First-principles data

Within r2SCAN+U, the (100) surface of orthorhombic CuAl2BO6 in No. 62 is found to have a surface energy γ of 1.46 J m-2.
The (001) surface of scheelite-type LaAsO4 was studied in DFT-r2SCAN, where its surface energy γ equals 0.78 J m-2.
Within DFT-r2SCAN, the (110) surface of orthorhombic Sr2InMoO5N in No. 36 is found to have a surface energy γ of 0.53 J m-2.
The (011) surface of orthorhombic GeS2 in No. 43 was studied in DFT-r2SCAN, where its surface energy γ equals 0.23 J m-2.
Within r2SCAN+rVV10, the (012) surface of orthorhombic Er2RhSi3 in No. 69 is found to have a surface energy γ of 1.82 J m-2.
Within DFT-r2SCAN, the (110) surface of NdCo9Si4 in I4/mcm is found to have a surface energy γ of 2.20 J m-2.
The (10-10) surface of wurtzite BAs in No. 186 was studied in r2SCAN+rVV10, where its surface energy γ equals 1.46 J m-2.
The (11-28) surface of Ho2ScHfB8 in P6/mmm was studied in DFT-r2SCAN, where its surface energy γ equals 2.57 J m-2.
Within DFT-r2SCAN, the (100) surface of tetragonal NaLi4Mg4Zn5BeAl5Te20 in No. 82 is found to have a surface energy γ of 0.46 J m-2.
The (10-11) surface of D019 Co3Pt in P63/mmc was studied in DFT-r2SCAN, where its surface energy γ equals 2.36 J m-2.
The (151) surface of VPtB3 in Cmcm was studied in DFT-PBEsol, where its surface energy γ equals 1.57 J m-2.
The (110) surface of CuAu-I-type MnPt was studied in DFT-r2SCAN, where its surface energy γ equals 2.09 J m-2.
The (010) surface of OsIrSiP7 in P21 was studied in DFT-r2SCAN (remark: may be polar), where its surface energy γ equals 1.58 J m-2.
The (102) surface of tetragonal MgBeTe2 in No. 122 was studied in r2SCAN+rVV10, where its surface energy γ equals 0.48 J m-2.
Within r2SCAN+rVV10, the (100) surface of orthorhombic In2SiSe4 in No. 23 is found to have a surface energy γ of 0.22 J m-2.
Within DFT-r2SCAN, the (0001) surface of hexagonal HfMn6Sn6 in No. 191 is found to have a surface energy γ of 0.81 J m-2.
Within DFT-r2SCAN, the (10-1) surface of monoclinic Ca2PbSnSi2O10 in No. 4 is found to have a surface energy γ of 0.94 J m-2.
Within DFT-r2SCAN, the (111) surface of L12 YPd3 in No. 221 is found to have a surface energy γ of 1.49 J m-2.
Within DFT-r2SCAN, the (001) surface of RaCu2ThS4 in Cm is found to have a surface energy γ of 0.45 J m-2.
Within DFT-r2SCAN, the (105) surface of orthorhombic La3GeSe2 in No. 71 is found to have a surface energy γ of 0.68 J m-2.
The (310) surface of β-W-type Nb3In was studied in DFT-r2SCAN, where its surface energy γ equals 2.03 J m-2.
The (103) surface of tetragonal Sc2AgZn in No. 123 was studied in DFT-r2SCAN, where its surface energy γ equals 1.46 J m-2.
The (10-12) surface of hexagonal YPt2Sn in No. 194 was studied in DFT-r2SCAN, where its surface energy γ equals 1.29 J m-2.
The (001) surface of monoclinic Ag3SbS4 in No. 5 was studied in r2SCAN+rVV10, where its surface energy γ equals 0.42 J m-2.
The (301) surface of tetragonal Co8Ni in No. 139 was studied in DFT-r2SCAN, where its surface energy γ equals 2.32 J m-2.
The (10-12) surface of hexagonal Er2NiRhAs2 in No. 187 (no spin) was studied in r2SCAN+rVV10 (remark: perhaps lowered by a distortion), where its surface energy γ equals 1.65 J m-2.
Within DFT-r2SCAN, the (100) surface of CaPoO3 in Pna21 is found to have a surface energy γ of 0.77 J m-2.
Within r2SCAN+rVV10, the (010) surface of monoclinic AgMg3Pd(PO4)3 in No. 15 is found to have a surface energy γ of 0.97 J m-2.
The (10-1) surface of monoclinic Rb2Ta2WTeO12 in No. 12 was studied in DFT-r2SCAN, where its surface energy γ equals 1.08 J m-2.
The (21-30) surface of hexagonal YGaO3 in No. 185 was studied in DFT-r2SCAN, where its surface energy γ equals 1.02 J m-2.
The (111) surface of orthorhombic Ir2SnTe in No. 59 was studied in DFT-r2SCAN, where its surface energy γ equals 0.76 J m-2.
The (100) surface of cubic Cs4SnSe4 in No. 218 was studied in r2SCAN+rVV10, where its surface energy γ equals 0.27 J m-2.